Computed values

crystal & system & method & remark & result \\
\hline
α-cristobalite SiO2(101) with 4.9 single silanols per nm² & reaction O-SiMe3* + MoO2Cl2 → O-MoO2Cl* + SiMe3Cl (inhibitor's displacement; following O-H* + SiMe3(NMe2) → O-SiMe3* + HNMe2; the grafted Si is bonded to one O of the surface), 1.63 nm² cell & HSE06-D3(BJ)//r2SCAN+rVV10 & not checked against measurements & activation energy from the adsorbed state 2.14 eV; transition state energy with respect to the isolated reactants 1.37 eV; backward barrier from the adsorbed products 1.82 eV; energetic span δE, max(E$_{j}$ − E$_{i}$) with state j after state i, desorption included 2.14 eV \\
otherwise clean Ge(001)-2×1 & reaction H* + H* → H2(g) (recombinative desorption) at the two atoms of one dimer (Ge-H and Si-H), 2.56 nm² cell & RPBE//r2SCAN+rVV10 & r2SCAN+rVV10 missed its lab check on barriers; a higher saddle may lie on the way; other bonds change too; the surface rearranged as it relaxed & activation barrier 1.78 eV; backward barrier from the adsorbed products 0.70 eV \\
Si(100)-(2×1), with one H on each dimer atom & reaction Si-H* + Ru(C6H6)(chd) → Si-Ru(C6H6)(chd·H)* (Ru(C6H6)(chd) = (benzene)(1,3-cyclohexadiene)ruthenium), 1.18 nm² cell & rev-vdW-DF2//r2SCAN+rVV10 & r2SCAN+rVV10 missed its lab check on barriers; a lower path may exist & activation barrier from the adsorbed state 1.37 eV; TS energy relative to separated reactants 0.82 eV \\
amorphous Si3N4 with 4.3 NH2 and 4.3 NH per nm², carrying the product of Ru(chd)(CO)3 → Ru(chd)(CO)2* + CO & reaction Ru(chd)(CO)2* + H2 → Ru(chd)(CO)2(H2) (which leaves the surface), 1.16 nm² cell & HSE06-D3(BJ)//r2SCAN+rVV10 & not checked against measurements; its edge-sharing tetrahedra may be unusually reactive; one patch of a glass that a learned potential made; the slab has a lower form & activation barrier from the adsorbed state 0.86 eV; TS energy relative to separated reactants 0.67 eV; ΔE, separated reactants → adsorbed products 0.04 eV; energy of the separated products relative to the separated reactants 0.81 eV; E$_{des}$ of the gaseous product 0.76 eV \\
clean (2×2)-reconstructed AlN(000$\bar{1}$) with aluminum adatoms & reaction H2(g) → H* + H* (dissociative adsorption; H goes to the Al adatom and H to the N rest atom) at an adatom and the nearest rest atom (bare Al and bare N), 1.00 nm² cell & RPBE//r2SCAN+rVV10 & r2SCAN+rVV10 missed its lab check on barriers & activation energy from the adsorbed state 0.40 eV; transition state energy with respect to the isolated reactants 0.36 eV; reverse activation barrier E$_{a}$(rev) 2.70 eV \\
hydroxylated monoclinic HfO$_{2}$(001) with 7.6 bridging OH/nm² & reaction O-H* + MoO2Cl2 → O-MoO2Cl* + HCl (first ligand exchange), 1.06 nm² cell & rev-vdW-DF2//r2SCAN+rVV10 & r2SCAN+rVV10 missed its lab check on barriers; a lower path may exist & activation energy from the adsorbed state 1.64 eV; transition state energy with respect to the isolated reactants -0.02 eV; backward barrier from the adsorbed products 1.50 eV \\
non-crystalline RuO$_{2}$ skin on Ru(0001) carrying 3.8 OH groups per nm² (native oxide of ruthenium, modelled) & reaction H2 → H* + H*, 1.57 nm² cell & r2SCAN+rVV10 & this method missed its lab check on barriers; one patch of a glass that a learned potential made & activation barrier from the adsorbed state 0.07 eV; TS energy relative to separated reactants -0.20 eV \\
amorphous Al2O3 with 7.2 OH per nm² & reaction [C6H6N]* + Mo(C6H6)2 → [C6H6N]Mo(C6H6)* + C6H6 at a full inhibitor layer of aniline (bound by aniline + OH* → C6H6N* + H2O; 4.5 per nm²), 1.11 nm² cell & optB88-vdW//r2SCAN+rVV10 & not checked against measurements; a higher saddle may lie on the way; from a constrained structure, not a true saddle; one patch of a glass that a learned potential made; the slab has a lower form & activation barrier from the adsorbed state 5.43 eV \\